Calculated properties

## clean molybdenum (110) surface, reaction [C5H14NSi]* + Mo(MeCp)(CO)2(NO) → MeCp* + [C5H14NSi]Mo(CO)2(NO)* (Mo(MeCp)(CO)2(NO) = dicarbonyl(methylcyclopentadienyl)(nitrosyl)molybdenum) at a full inhibitor layer of (dimethylamino)trimethylsilane (bound by SiMe3(NMe2) → SiC5H14N* + ½ H2; 2.0 per nm²), surface cell area 1.54 nm²
optB88-vdW//r2SCAN+rVV10 results
remark: not checked against measurements
reaction energy (from the separated reactants to the adsorbed products): 0.96 eV

## Co(tmeda)Cl2* + AlI2* → Co(tmeda)Cl* + AlClI2* on the Al/Co-terminated CoAl(110) surface, tmeda: tetramethylethylenediamine
rev-vdW-DF2 results
remark: this method puts whole depositions too far uphill; a bond is so stretched that an adsorbate may be little more than its pieces; an adsorbate has partly split
reaction energy (each species adsorbed separately): -1.16 eV

## the reaction SiHCH2CHCH2* → CH2CHCH2* + SiH* on Ni/Si-terminated NiSi(111)
rev-vdW-DF2 results
remark: not checked against measurements; the surface itself rearranges
reaction energy (each species adsorbed separately): -0.82 eV

## CCHCH2CC* → CCHCHCC* + H* on Ru(0001)
r2SCAN+rVV10//rev-vdW-DF2 results
remark: not checked against measurements
reaction energy (each species adsorbed separately): -0.29 eV

## amorphous Al2O3 with 7.2 OH/nm², reaction Mo(MeCp)(CO)2(NO) → Mo(MeCp)(CO)(NO)* + CO (Mo(MeCp)(CO)2(NO) = dicarbonyl(methylcyclopentadienyl)(nitrosyl)molybdenum) at a full inhibitor layer of (dimethylamino)trimethylsilane (bound by SiMe3(NMe2) + H* → SiC3H9* + C2H7N; 2.7 per nm²), surface cell area 1.11 nm²
rev-vdW-DF2//r2SCAN+rVV10 results
remark: not checked against measurements; one patch of a glass that a learned potential made; the slab has a lower form
reaction energy (from the separated reactants to the adsorbed products): 1.97 eV
reaction energy (from the separated reactants to the separated products): 1.51 eV

## amorphous phase of Si3N4, reaction Si-N + H2S → Si-SH + H-N of one molecule with one Si-N bond, lowest value found among bonds of this type
PBE0-D3(BJ) on r2SCAN+rVV10 geometries results
remark: the same calculation in r2SCAN+rVV10 missed its lab check on reaction energies; a learned potential made the glass; the attacked bond doesn't fully break
reaction energy (from the free gas and the empty glass, negative if favourable): -0.11 eV

## Cl-covered Ge(111), reaction SiH3(g) + Cl* → SiH3Cl(g) (abstraction by a radical) at a surface Ge atom, 1.25 nm² cell
rev-vdW-DF2//r2SCAN+rVV10 results
remark: not checked against measurements; its electronic state is in doubt
reaction energy (from the separated reactants to the adsorbed products, before desorption): -1.46 eV
desorption energy of the gaseous product: 0.33 eV

## CH3C(O)CHCCH2(ads) → CH3C(O)CHCCH(ads) + H(ads) on IrAl(110) with mixed Al/Ir termination
r2SCAN+rVV10//rev-vdW-DF2 results
remark: not checked against measurements
reaction energy (each species adsorbed separately): -0.85 eV

## C2H5_ad → CH3CH_ad + H_ad on PtSi (011) (Si-terminated, axes b < a < c)
RPBE//rev-vdW-DF2 results
remark: not checked against measurements
reaction energy (each species adsorbed separately): 0.92 eV

## bare TiN(100), reaction [C6H13S]* + MoCl5 → Cl* + [C6H13S]MoCl4 at a full inhibitor layer of hexanethiol (bound by HexSH → C6H13S* + ½ H2; 5.6 per nm²), less one molecule per cell,, 1.78 nm² cell
rev-vdW-DF2//r2SCAN+rVV10 results
remark: not checked against measurements
reaction energy (from the separated reactants to the separated products): -0.23 eV

## (2×2) N-adatom reconstruction of GaN(0001) (otherwise H-covered), reaction NH2* + H* → NH3(g) (recombinative desorption) at an adatom and the nearest rest atom (N-H and Ga-NH2), 1.05 nm² supercell
RPBE//r2SCAN+rVV10 results
remark: not checked against measurements
reaction energy (to the separated products): 2.40 eV
reaction energy (to the adsorbed products, before desorption): 1.49 eV
desorption energy of the gaseous product: 0.91 eV

## the reaction SiH2Cl2* → SiHCl2* + H* on Si-terminated TaSi2(10-12)
rev-vdW-DF2 results
remark: not checked against measurements
reaction energy (each species adsorbed separately): -0.35 eV

## the reaction CH3C(CH2)NH2* → CH3C(CH2)NH* + H* on Cu(111)
optB88-vdW//rev-vdW-DF2 results
remark: not checked against measurements
reaction energy (each species adsorbed separately): 0.35 eV

## amorphous TiO2 with 4.1 OH/nm², reaction Ru(tmm)(CO)3 → Ru(tmm)(CO)2* + CO (Ru(tmm)(CO)3 = tricarbonyl(trimethylenemethane)ruthenium) at a full inhibitor layer of pyridine (bound by pyridine + H* → C5H6N*; 1.4 per nm²), surface cell area 1.46 nm²
rev-vdW-DF2//r2SCAN+rVV10 results
remark: not checked against measurements; one patch of a glass that a learned potential made; the reference layer relaxed to a lower form
reaction energy (from the separated reactants to the adsorbed products): 0.57 eV

## Si(100)-(2×1):H with one H per dimer atom, reaction Si-H* + B2H6 → Si-B2H5* + H2, surface cell area 1.18 nm²
optB88-vdW//r2SCAN+rVV10 results
remark: not checked against measurements; other bonds change too
reaction energy (from the separated reactants to the separated products): -0.12 eV

## Ir(111) with its terrace covered by 5.9 Cl per nm², etch step *IrCl2 + *Cl → IrCl3(g) (the Ir is an adatom, and takes Cl from the terrace), 1.02 nm² supercell
RPBE//r2SCAN+rVV10 results
remark: not checked against measurements
reaction energy (to the adsorbed products, before desorption): -0.37 eV
reaction energy (to the adsorbed product in its lowest form found): -0.41 eV

## reaction Al(CH3)2(Cp)* → Al(CH3)2* + (Cp)* on Al-terminated RuAl(100)
r2SCAN+rVV10//rev-vdW-DF2 results
remark: this method puts whole depositions too far uphill
reaction energy (each species adsorbed separately): 0.13 eV

## CH3NH2* → CH3NH* + H* on Co(0001)
optB88-vdW//rev-vdW-DF2 results
remark: not checked against measurements
reaction energy (each species adsorbed separately): 0.00 eV

## hydrogenated amorphous silicon carbonitride (a-SiCN:H, 39 at.% H, Si36N22C28H54 cell), reaction Si-N + NH3 → Si-NH2 + H-N of one molecule with one Si-N bond, average of 3 typical bonds
PBE0-D3(BJ) on r2SCAN+rVV10 geometries results
remark: the same calculation in r2SCAN+rVV10 missed its lab check on reaction energies; the glass is a bond-switching model; at some sites the attacked bond doesn't fully break
reaction energy (from the free gas and the empty glass, negative if favourable): 1.12 eV

## bare m-HfO2(001) surface, etch step *OH + *OH → *O + H2O(g) (H2O forming from OH and a neighbouring OH; once the site has reacted with 2 HBr), 1.06 nm² supercell
r2SCAN+rVV10 results
remark: not checked against measurements; the initial surface may have a lower form; the product is barely a minimum; the surface is metastable, as it has a lower form
reaction energy (to the adsorbed products, before desorption): 1.38 eV

## Ni(PF3)4* → Ni(PF3)3* + PF3* on Al/Ni-terminated NiAl(110)
optB88-vdW//rev-vdW-DF2 results
remark: this method puts whole depositions too far uphill
reaction energy (each species adsorbed separately): -1.08 eV

## the reaction HCHO* → CH2* + O* on Si-terminated hexagonal MoSi2(10-11)
RPBE//rev-vdW-DF2 results
remark: not checked against measurements
reaction energy (each species adsorbed separately): -1.03 eV

## biaxially strained (−1.5%) clean Si(001)-(2×1), reaction In (adatom) + Si (top layer) → In (top layer) + Si (adatom) (an adatom's exchange into the top layer), 2.29 nm² supercell
rev-vdW-DF2//r2SCAN+rVV10 results
remark: not checked against measurements
reaction energy: 1.02 eV

## the reaction CNH2* → NH2* + C* on Si-terminated MnP-type RhSi(011) (axes b < a < c)
optB88-vdW//rev-vdW-DF2 results
remark: not checked against measurements
reaction energy (each species adsorbed separately): -0.02 eV

## clean tungsten (110) surface, reaction [S]* + HfCpCl3 → Cl* + [S]Hf(C5H5)Cl2* (HfCpCl3 = trichloro(cyclopentadienyl)hafnium) at a full inhibitor layer of butanethiol (bound by BuSH → C4H9* + S* + ½ H2; 2.7 per nm²), surface cell area 1.48 nm²
rev-vdW-DF2//r2SCAN+rVV10 results
remark: not checked against measurements; the separated products may be too high
reaction energy (from the separated reactants to the separated products): 3.70 eV

## BO* dissociation to B* and O* on the Al-terminated Al3Ti(110) surface
r2SCAN+rVV10//rev-vdW-DF2 results
remark: not checked against measurements; the surface itself rearranges
reaction energy (each species adsorbed separately): 0.37 eV

## OH-terminated wz-CoO(0001), 5.7 bridge-bonded OH per nm², a model for cobalt's native oxide, reaction SiMe3(NMe2) → SiMe3* + NMe2* (SiMe3(NMe2) = (dimethylamino)trimethylsilane), surface cell area 1.40 nm²
optB88-vdW//r2SCAN+rVV10 results
remark: not checked against measurements; this method nearly closes the oxide's gap
reaction energy (from the separated reactants to the adsorbed products): -1.07 eV

## dried amorphous SiO2, with strained, exposed Si and 1.4 free OH per nm², reaction [C4H9S]* + Hf(NMe2)4 → NMe2* + [C4H9S]Hf(NMe2)3 (Hf(NMe2)4 = tetrakis(dimethylamido)hafnium) at a full inhibitor layer of butanethiol (bound by BuSH → C4H9S* + H*; 0.7 per nm²), 1.45 nm² cell
r2SCAN+rVV10 results
remark: not checked against measurements; one patch of a glass that a learned potential made; the slab has a lower form
reaction energy (from the separated reactants to the adsorbed products): -1.10 eV

## the reaction SiH3Cl* → SiH2Cl* + H* on Si-terminated CoSi2(111)
RPBE//rev-vdW-DF2 results
remark: not checked against measurements
reaction energy (each species adsorbed separately): -0.82 eV

## otherwise H-covered 4H-SiC(0001), reaction C2H4(g) → C2H4* (addition to dangling bonds; one C atom bonds to each site) at two neighbouring top atoms (bare Si and bare Si), 0.98 nm² supercell
ωB97M-V//r2SCAN+rVV10 results
remark: not checked against measurements; its electronic state is in doubt
reaction energy (from the separated reactants to the product): -4.35 eV

## reaction H2* → 2 H* on Si-terminated C54-TiSi2(111)
rev-vdW-DF2 results
remark: not checked against measurements
reaction energy (each species adsorbed separately): -0.47 eV

## elementary step cyclo[CH(SiI3)CHCHCHCH]* → c-C5H5* + SiI3* on the nickel-terminated δ-Ni2Si(100) surface (cell with b < a < c)
optB88-vdW//rev-vdW-DF2 results
remark: not checked against measurements
reaction energy (each species adsorbed separately): -1.31 eV